amorphous InGaZnO4, Ga atom (bonded to 6 O at 1.92 to 2.14 Å), defect-free, quenched sample 5 by r2SCAN (remark: such values missed their lab check; a learned potential made the glass) -> ⁷¹Ga C_Q -8.8 MHz, quadrupolar asymmetry parameter ηQ 0.70
amorphous In-Ga-Zn oxide (In:Ga:Zn = 1:3:2), Ga atom (bonded to 4 O; 3.37 Å from the defect) at interstitial H (charge -1; as a hydroxyl; nearest metals Zn at 2.4 Å, In at 2.7 Å, Ga at 2.7 Å, Zn at 2.7 Å and In at 2.8 Å) by LAK on r2SCAN geometries (remark: such values missed their lab check; a learned potential made the glass; metals trap two of the electrons, and in HSE06 such forms are almost never as stable as charge +1; includes a lasting rearrangement of the glass) -> ⁷¹Ga C_Q 20.2 MHz
amorphous 2:2:1 indium-gallium-zinc oxide, Ga atom (bonded to 4 O; 2.61 Å from the defect) at interstitial H (charge +1; as a hydroxyl; nearest metals In at 2.3 Å, Ga at 2.6 Å, In at 2.6 Å, In at 2.7 Å and Ga at 2.9 Å) by r2SCAN (remark: such values missed their lab check; a learned potential made the glass) -> ⁷¹Ga C_Q 11.8 MHz, quadrupolar asymmetry parameter ηQ 0.49
amorphous 2:1:1 indium-gallium-zinc oxide, Ga atom (bonded to 4 O; 3.49 Å from the defect) at an O vacancy holding two H (charge +2; as one H on metal and a hydroxyl; the missing O was bonded to 2 Ga and 1 Zn; nearest metals Ga at 1.8 Å, Ga at 1.9 Å, Zn at 2.1 Å, Ga at 2.5 Å and Ga at 3.7 Å) by HSE06 on r2SCAN geometries (remark: such values missed their lab check; a learned potential made the glass) -> ⁷¹Ga C_Q -16.0 MHz
amorphous In-Ga-Zn oxide (In:Ga:Zn = 5:1:3), Ga atom (bonded to 5 O; 2.99 Å from the defect) at interstitial H (charge +1; as a hydroxyl; nearest metals Zn at 2.6 Å, In at 2.8 Å, Zn at 2.8 Å, In at 2.9 Å and Ga at 3.0 Å) by r2SCAN (remark: such values missed their lab check; a learned potential made the glass; includes a lasting rearrangement of the glass) -> ⁷¹Ga C_Q 15.9 MHz, quadrupolar asymmetry parameter ηQ 0.85
amorphous InGaO_x (In/Ga = 3/1), Ga atom (bonded to 4 O; 3.84 Å from the defect) at interstitial H (charge -1; as a hydroxyl; nearest metals In at 2.5 Å, In at 2.7 Å, In at 2.7 Å, In at 2.7 Å and In at 2.8 Å) by LAK on r2SCAN geometries (remark: such values missed their lab check; a learned potential made the glass; it may ionize in a larger cell; metals trap two of the electrons, and in HSE06 such forms are almost never as stable as charge +1) -> ⁷¹Ga C_Q 18.6 MHz
amorphous 1:3:6 indium-gallium-zinc oxide, Ga atom (bonded to 4 O at 1.83 to 1.92 Å), quenched, defect-free, sample ID 4 by LAK on r2SCAN geometries (remark: such values missed their lab check; a learned potential made the glass) -> ⁷¹Ga C_Q -10.9 MHz
amorphous GaZnO_x (Ga/Zn = 2/1), Ga atom (bonded to 4 O; 1.84 Å from the defect) at an O vacancy (charge +2; the missing O was bonded to 2 Ga and 2 Zn; nearest metals Ga at 1.8 Å, Zn at 2.3 Å, Zn at 2.6 Å, Ga at 2.6 Å and Zn at 3.0 Å) by r2SCAN (remark: such values missed their lab check; a learned potential made the glass; includes a lasting rearrangement of the glass) -> ⁷¹Ga C_Q -16.7 MHz, quadrupolar asymmetry parameter ηQ 0.57
non-crystalline Ga2O3, Ga atom (bonded to 4 O at 1.76 to 1.91 Å), quenched, defect-free, sample ID 3 by r2SCAN with semicore states (remark: such values missed their lab check; a learned potential made the glass) -> ⁷¹Ga C_Q 21.9 MHz
amorphous 2:3:1 indium-gallium-zinc oxide, Ga atom (bonded to 4 O at 1.80 to 1.90 Å) (the higher in coupling of 2 such), quenched, defect-free, sample ID 1 by HSE06 on r2SCAN geometries (remark: such values missed their lab check; a learned potential made the glass) -> ⁷¹Ga C_Q -18.3 MHz
amorphous InGaO_x (In/Ga = 1/1), Ga atom (bonded to 5 O; 3.45 Å from the defect) at interstitial H (charge -1; as H on metal; nearest metals Ga at 1.7 Å, In at 2.0 Å, Ga at 2.7 Å, In at 3.3 Å and In at 3.3 Å) by LAK on r2SCAN geometries (remark: such values missed their lab check; a learned potential made the glass; usually not the lowest form at this charge) -> ⁷¹Ga C_Q -18.3 MHz
amorphous 1:4:1 indium-gallium-zinc oxide, Ga atom (neighbours O at 1.83, 1.84, 1.87 and 1.90 Å; nearest metal Ga at 2.87 Å; 2.75 Å from the defect) at interstitial H (charge +1; as a hydroxyl; nearest metals Ga at 2.5 Å, In at 2.7 Å, Ga at 2.8 Å, In at 3.1 Å and Ga at 3.2 Å) by LAK on r2SCAN geometries (remark: such values missed their lab check; a learned potential made the glass) -> ⁷¹Ga C_Q 17.3 MHz, quadrupolar asymmetry parameter ηQ 0.20
amorphous 4:2:3 indium-gallium-zinc oxide, Ga atom (bonded to 4 O; 3.96 Å from the defect) at interstitial H (charge +1; as a hydroxyl; nearest metals Zn at 2.5 Å, Zn at 2.7 Å, Zn at 2.8 Å, In at 2.9 Å and Ga at 3.6 Å) by LAK on r2SCAN geometries (remark: such values missed their lab check; a learned potential made the glass) -> ⁷¹Ga C_Q -19.7 MHz
amorphous In-Ga-Zn oxide (In:Ga:Zn = 1:2:1), Ga atom (bonded to 5 O at 1.87 to 2.03 Å), defect-free, quenched sample 1 by r2SCAN (remark: such values missed their lab check; a learned potential made the glass) -> ⁷¹Ga C_Q 8.8 MHz, quadrupolar asymmetry parameter ηQ 0.56